Calculated properties

The reaction Al* + 3 F* + 2 HNMe2(g) → Al vacancy + AlF(NMe2)2(g) + 2 HF(g) at a top Al atom (originally bonded to 5 F) on α-AlF3(11-20) (A = 1.39 nm² per surface cell) was studied in ωB97M-V//r2SCAN+rVV10 (remark: r2SCAN+rVV10 missed its lab check on which materials etch), where its overall reaction energy per atom removed equals 6.01 eV.

Within RPBE//r2SCAN+rVV10, the etch reaction GaF3(s) + PEt3(g) → GaF3(PEt3)(g) of bulk GaF3 (R-3c) (remark: only r2SCAN+rVV10 has a lab check's verdict) is found to have an overall reaction energy per atom removed of -0.31 eV.

Within RPBE//r2SCAN+rVV10, the reaction Hf* + 4 F* + 2 HNMe2(g) → Hf vacancy + HfF2(NMe2)2(g) + 2 HF(g) at a top Hf atom (originally bonded to 6 F) on HfF4(-111) (A = 1.78 nm² per surface cell) (remark: r2SCAN+rVV10 missed its lab check on which materials etch) is found to have an overall reaction energy per atom removed of 3.60 eV.

Within ωB97M-V//r2SCAN+rVV10, the reaction In* + 3 F* + N2H4(g) → In vacancy + InF3(N2H4)(g) at a top In atom (originally bonded to 6 F) on InF3(01-12) (A = 1.17 nm² per surface cell) (remark: not checked against measurements) is found to have an overall reaction energy per atom removed of 3.32 eV.

Within HSE06-D3(BJ)//r2SCAN+rVV10, the etch reaction SnF4(s) + PEt3(g) → SnF4(PEt3)(g) of SnF4 (bulk) (I4/mmm) (remark: only r2SCAN+rVV10 has a lab check's verdict) is found to have an overall reaction energy per atom removed of 0.12 eV.

The reaction Hf* + 4 F* + 3 SiBr4(g) → Hf vacancy + HfFBr3(g) + 3 SiFBr3(g) at a top Hf atom (originally bonded to 6 F; already out on the surface, 6.3 Å from its lattice site) on surface-fluorinated monoclinic HfO2(-111) (F coverage: 18.3 atoms/nm²) (reconstructed surface, 1.31 nm² cell) was studied in HSE06-D3(BJ)//r2SCAN+rVV10 (remark: r2SCAN+rVV10 missed its lab check on which materials etch; the surface has many rebuilt forms, and lower ones may exist; the surface is metastable, as it has a lower form), where its overall reaction energy per atom removed equals 1.57 eV.

Within rev-vdW-DF2//r2SCAN+rVV10, the etch reaction FeF3(s) + 3 HCl(g) → FeCl3(g) + 3 HF(g) of FeF3 (bulk) (R-3c) (remark: only r2SCAN+rVV10 has a lab check's verdict) is found to have an overall reaction energy per atom removed of 1.18 eV.

The reaction Sr* + 2 F* + 2 Hdmae(g) → Sr vacancy + Sr(dmae)2(g) + 2 HF(g) (dmae = 2-dimethylaminoethoxide) at a top Sr atom (originally bonded to 7 F) on SrF2(111) (1.29 nm² cell) was studied in RPBE//r2SCAN+rVV10 (remark: r2SCAN+rVV10 missed its lab check on which materials etch), where its overall reaction energy per atom removed equals 6.19 eV.

The reaction Ti* + 4 F* + 3 SiH4(g) → Ti vacancy + TiH3F(g) + 3 SiH3F(g) at a top Ti atom (originally bonded to 4 O and 2 F) on fluorinated anatase TiO2(101), with 10.3 F per nm² (1.16 nm² cell) was studied in ωB97M-V//r2SCAN+rVV10 (remark: r2SCAN+rVV10 missed its lab check on which materials etch), where its overall reaction energy per atom removed equals 6.37 eV.

The reaction La* + 3 F* + 2 PEt3(g) → La vacancy + LaF3(PEt3)2(g) at a top La atom (originally bonded to 9 F) on LaF3(0001) (A = 1.33 nm² per surface cell) was studied in rev-vdW-DF2//r2SCAN+rVV10 (remark: not checked against measurements), where its overall reaction energy per atom removed equals 3.73 eV.

The reaction Y* + 3 F* + 2 Si(CH3)3(OCH3)(g) → Y vacancy + YF(OCH3)2(g) + 2 SiF(CH3)3(g) at a top Y atom (originally bonded to 3 O and 3 F) on fluorine-terminated bixbyite-type Y2O3(111) with a F surface density of 3.1 nm⁻² (A = 1.94 nm² per surface cell) was studied in HSE06-D3(BJ)//r2SCAN+rVV10 (remark: r2SCAN+rVV10 missed its lab check on which materials etch), where its overall reaction energy per atom removed equals 8.60 eV.

The reaction Cd* + 2 F* + 2 H2(g) → Cd vacancy + CdH2(g) + 2 HF(g) at a top Cd atom (originally bonded to 7 F) on CdF2(111) (A = 1.50 nm² per surface cell) was studied in ωB97M-V//r2SCAN+rVV10 (remark: r2SCAN+rVV10 missed its lab check on which materials etch), where its overall reaction energy per atom removed equals 5.00 eV.

The reaction Y* + 3 F* + 2 CH3OH(g) → Y vacancy + YF(OCH3)2(g) + 2 HF(g) at a top Y atom (originally bonded to 8 F) on YF3(010) (A = 1.66 nm² per surface cell) was studied in r2SCAN+rVV10 (remark: this method missed its lab check on which materials etch), where its overall reaction energy per atom removed equals 7.72 eV.

Within r2SCAN+rVV10, the reaction Ni* + 2 F* + HCOOH(g) → Ni vacancy + NiF(HCOO)(g) + HF(g) at a top Ni atom (originally bonded to 5 F) on NiF2(110) (A = 1.20 nm² per surface cell) (remark: this method missed its lab check on which materials etch) is found to have an overall reaction energy per atom removed of 5.34 eV.

The reaction Co* + 2 Cl* + Hdmae(g) → Co vacancy + CoCl(dmae)(g) + HCl(g) (dmae = 2-dimethylaminoethoxide) at a top Co atom (originally bonded to 5 Cl) on CoCl2(10-14) (A = 1.49 nm² per surface cell) was studied in RPBE//r2SCAN+rVV10 (remark: r2SCAN+rVV10 missed its lab check on which materials etch; its electronic state is in doubt), where its overall reaction energy per atom removed equals 1.05 eV.

The etch reaction MnCl2(s) + PEt3(g) → MnCl2(PEt3)(g) of bulk MnCl2 (R-3m) was studied in ωB97M-V//r2SCAN+rVV10 (remark: only r2SCAN+rVV10 has a lab check's verdict), where its overall reaction energy per atom removed equals 1.22 eV.

Within RPBE//r2SCAN+rVV10, the reaction Ag* + Cl* + CO(g) → Ag vacancy + AgCl(CO)(g) at a top Ag atom (originally bonded to 4 Cl) on AgCl(100) (A = 1.81 nm² per surface cell) (remark: not checked against measurements; the whole slab distorted, so it may not be the real surface) is found to have an overall reaction energy per atom removed of -0.16 eV.

Within ωB97M-V//r2SCAN+rVV10, the reaction Ba* + 2 F* + 2 H2(g) → Ba vacancy + BaH2(g) + 2 HF(g) at a top Ba atom (originally bonded to 7 F) on BaF2(111) (A = 1.48 nm² per surface cell) (remark: r2SCAN+rVV10 missed its lab check on which materials etch) is found to have an overall reaction energy per atom removed of 10.84 eV.

The reaction Sc* + 3 F* + CH3CN(g) → Sc vacancy + ScF3(CH3CN)(g) at a top Sc atom (originally bonded to 5 F) on ScF3(100) at its fivefold site (A = 1.62 nm² per surface cell) was studied in ωB97M-V//r2SCAN+rVV10 (remark: not checked against measurements; includes a rearrangement of the surface; the vacancy's form may be peculiar to r2SCAN+rVV10), where its overall reaction energy per atom removed equals 4.19 eV.

Within ωB97M-V//r2SCAN+rVV10, the reaction Ni* + 2 Cl* + 2 H2(g) → NiH2(g) + 2 HCl(g) at the added Ni atom (originally bonded to 4 Cl) on NiCl2(10-14) with a single NiCl2 unit added (A = 1.44 nm² per surface cell) (remark: r2SCAN+rVV10 missed its lab check on which materials etch; another spin state is close in energy) is found to have an overall reaction energy per atom removed of 4.31 eV.

Within ωB97M-V//r2SCAN+rVV10, the reaction Sn* + 4 F* + 4 SiH4(g) → Sn vacancy + SnH4(g) + 4 SiH3F(g) at a top Sn atom (originally bonded to 5 O and 1 F) on fluorine-terminated rutile SnO2(110) at 9.3 F nm⁻² (A = 1.29 nm² per surface cell) (remark: r2SCAN+rVV10 missed its lab check on which materials etch; sensitive to the slab's thickness; the last uptake includes an O atom's return to its site) is found to have an overall reaction energy per atom removed of 2.66 eV.

Within r2SCAN+rVV10, the etch reaction CrF3(s) + 3 CH4(g) → Cr(CH3)3(g) + 3 HF(g) of CrF3 (bulk) (R-3c) is found to have an overall reaction energy per atom removed of 8.76 eV.

Within HSE06-D3(BJ)//r2SCAN+rVV10, the etch reaction CuBr(s) + PMe3(g) → CuBr(PMe3)(g) of CuBr (bulk) (F-43m) (remark: only r2SCAN+rVV10 has a lab check's verdict) is found to have an overall reaction energy per atom removed of 0.33 eV.

Within HSE06-D3(BJ)//r2SCAN+rVV10, the etch reaction ZnF2(s) + Hdmae(g) → ZnF(dmae)(g) + HF(g) (dmae = 2-dimethylaminoethoxide) of bulk ZnF2 (P42/mnm) (remark: only r2SCAN+rVV10 has a lab check's verdict) is found to have an overall reaction energy per atom removed of 2.28 eV.

Within ωB97M-V//r2SCAN+rVV10, the reaction Ga* + 3 HCl(g) + 2 NMe3(g) → Ga vacancy holding 3 H + GaCl3(NMe3)2(g) at a top Ga atom (originally bonded to 3 O) on bare beta-Ga2O3(010) (A = 1.37 nm² per surface cell) (remark: not checked against measurements; the surface is metastable, as it has a lower form) is found to have an overall reaction energy per atom removed of -6.33 eV.

The etch reaction 1/2 Cu2O(s) + HCl(g) + 2 pyridine(g) → CuCl(py)2(g) + 0.5 H2O(g) (py = pyridine) of Cu2O (bulk) (Pn-3m) was studied in r2SCAN+rVV10, where its overall reaction energy per atom removed equals -0.78 eV.

Within rev-vdW-DF2//r2SCAN+rVV10, the etch reaction FeCl2(s) + 2 pyridine(g) → FeCl2(py)2(g) (py = pyridine) of bulk FeCl2 (C2/m) (remark: only r2SCAN+rVV10 has a lab check's verdict) is found to have an overall reaction energy per atom removed of -0.56 eV.

Within ωB97M-V//r2SCAN+rVV10, the reaction Al* + 3 F* + 2 CF3COOH(g) → Al vacancy + AlF(CF3COO)2(g) + 2 HF(g) at a top Al atom (originally bonded to 3 O and 3 F) on surface-fluorinated α-Al2O3(0001), 15.3 F nm⁻² (A = 1.37 nm² per surface cell) (remark: r2SCAN+rVV10 missed its lab check on which materials etch) is found to have an overall reaction energy per atom removed of 4.61 eV.

Within HSE06-D3(BJ)//r2SCAN+rVV10, the etch reaction PdCl2(s) + 2 HBr(g) → PdBr2(g) + 2 HCl(g) of PdCl2 (bulk) (Pnnm) (remark: only r2SCAN+rVV10 has a lab check's verdict; another spin state is close in energy) is found to have an overall reaction energy per atom removed of 2.49 eV.

The etch reaction Fe(s) + 2 HCl(g) + 2 pyridine(g) → FeCl2(py)2(g) + H2(g) (py = pyridine) of Fe (bulk) (Im-3m) was studied in r2SCAN+rVV10, where its overall reaction energy per atom removed equals -2.05 eV.

The reaction In* + 3 F* + en(g) → In vacancy + InF3(en)(g) (en = ethylenediamine) at a top In atom (originally bonded to 3 O and 3 F) on fluorine-terminated bixbyite-type In2O3(111) with a F surface density of 3.4 nm⁻² (A = 1.78 nm² per surface cell) was studied in ωB97M-V//r2SCAN+rVV10 (remark: not checked against measurements), where its overall reaction energy per atom removed equals 4.47 eV.